## cubic AlMoRu2 in Fm-3m, No. 225, on the lattice of NbRu2Al
PET-OMat-S (machine-learned potential) results
speed of sound (longitudinal, polycrystalline): 5.443 km s⁻¹
isotropic aggregate VS: 2.517 km s⁻¹
Debye temperature ΘD from the average sound velocity: 343.3 K